DFT results

Crystal; Symmetry; Case; Theory; Remark; Result
Mo1 N2 V1; P-6m2; -; TM; -; "DOS within ~0.2 eV of E_F 0.479 states/eV per atom; Fermi velocity averaged over the Fermi surface 4.248 10⁵ m/s"
Ru3 V2; I4/mmm; -; GGA-PBEsol; -; DOS within ~0.2 eV of E_F 0.883 states/eV per atom
In2 Mg3 Pd4; P-3m1; -; LDA; -; DOS within ~0.2 eV of E_F 0.357 states/eV per atom
Mg3Pt3Zn2; Immm; +0.5% biaxial strain in the (001) plane; TASK; -; DOS within ~0.2 eV of E_F 0.223 states/eV per atom
Hf4 N3; C2/m; ε_biax = -2% in the (001) plane; AM05; -; DOS within ~0.2 eV of E_F 0.337 states/eV per atom
Ti4 W1; C2/m; -; GGA-PBEsol; -; "DOS within ~0.2 eV of E_F 1.423 states/eV per atom; G_Hill 49.97 GPa; Hill-averaged Young's modulus 133.4 GPa; ν_H 0.335; polycrystalline P-wave velocity 5.114 km s⁻¹; aggregate shear-wave velocity V_S 2.547 km s⁻¹"
Hg1 Pb1 Se2; P4/mmm; -; TASK; -; DOS within ~0.2 eV of E_F 0.246 states/eV per atom
Al4 Co2 Ta1 Ti1; Pmm2; -; vdW-DF-C09; -; DOS within ~0.2 eV of E_F 0.395 states/eV per atom
C2 Co6 Ga1 Mg1; Fm-3m; +1.5% uniaxial strain parallel to [111]; GGA-PBEsol; -; "DOS within ~0.2 eV of E_F 0.729 states/eV per atom; spin polarization around the Fermi energy -29.07 %; largest on-site spin moment 0.175 Bohr magnetons; E_strain 1.807 meV/atom; σ (uniaxial, tension positive) 3.791 GPa"
Ag1 Cu1 Ga2 W4; Pm; ε_biax = +3% in the (001) plane; HSE; -; "DOS within ~0.2 eV of E_F 0.322 states/eV per atom; E_strain 22.08 meV/atom; mean in-plane stress (negative in compression) 8.332 GPa"
Al1 Co1 U1; P-62m; -; rMS-RPBEl; -; "DOS within ~0.2 eV of E_F 1.339 states/eV per atom; spin polarization around the Fermi energy 48.86 %; largest on-site spin moment 1.262 Bohr magnetons"
Ca3 Te4 Y1; Cmmm; -; GGA-PBEsol; -; "DOS within ~0.2 eV of E_F 0.283 states/eV per atom; G_Hill 27.82 GPa; Hill-averaged Young's modulus 69.62 GPa; ν_H 0.251; polycrystalline P-wave velocity 4.108 km s⁻¹; aggregate shear-wave velocity V_S 2.367 km s⁻¹"
Mo3 W4; R-3m; -; r²SCAN; -; "DOS within ~0.2 eV of E_F 0.464 states/eV per atom; G_Hill 146.9 GPa; Hill-averaged Young's modulus 378.8 GPa; elastic stiffness c11 489.1 GPa; elastic stiffness c12 196.5 GPa; elastic stiffness c13 212.8 GPa"
Co1 Ge2; C2/m; biaxially strained by +3% in the (001) plane, cell otherwise fixed; GGA-PBEsol; -; "DOS within ~0.2 eV of E_F 0.553 states/eV per atom; E_strain 24.06 meV/atom; mean in-plane stress (negative in compression) 8.322 GPa"
Al3 La2 Zn5; P-4m2; 1.5 GPa; optB88-vdW; doubtful; DOS within ~0.2 eV of E_F 0.398 states/eV per atom
HfZrTi2Fe2Ru2; P-4m2; -; WC; -; DOS within ~0.2 eV of E_F 0.312 states/eV per atom
Al1 In1 P1 Sb1; P3m1; -; AM05; -; "DOS within ~0.2 eV of E_F 0.060 states/eV per atom; G_Hill 27.13 GPa; Hill-averaged Young's modulus 69.87 GPa; elastic stiffness c11 90.90 GPa; elastic stiffness c12 38.36 GPa; elastic stiffness c13 29.63 GPa"
rock-salt CdSe; -; [110], [001] shear strain component = +1.8%; GGA-PBEsol; -; "DOS within ~0.2 eV of E_F 0.309 states/eV per atom; Fermi velocity averaged over the Fermi surface 4.165 10⁵ m/s; E_strain 0.535 meV/atom; τ 0.454 GPa"
Ti3Rh4Ni; P4/mmm; -; r²SCAN; doubtful: the average over energy may be far from the value at the Fermi level itself, and can even change the other way; DOS within ~0.2 eV of E_F 0.509 states/eV per atom
Ba2 P2 Sn1; Immm; -; OFR2; -; DOS within ~0.2 eV of E_F 0.220 states/eV per atom
Ag1 Ir1; Pm-3m; -; HSE; -; "DOS within ~0.2 eV of E_F 1.468 states/eV per atom; Fermi velocity averaged over the Fermi surface 4.012 10⁵ m/s"
Mo1 Se1 Te1; Pmn21; -; r²SCAN; -; "DOS within ~0.2 eV of E_F 0.349 states/eV per atom; G_Hill 79.38 GPa; Hill-averaged Young's modulus 188.9 GPa; ν_H 0.190; polycrystalline P-wave velocity 5.170 km s⁻¹; aggregate shear-wave velocity V_S 3.199 km s⁻¹"
ordered Hf0.5Zr0.5B; P4/mmm; -; vdW-DF-C09; -; "DOS within ~0.2 eV of E_F 0.564 states/eV per atom; Fermi velocity averaged over the Fermi surface 6.587 10⁵ m/s"
Hf1 N1; P-62m; -; SOGGA; -; DOS within ~0.2 eV of E_F 0.596 states/eV per atom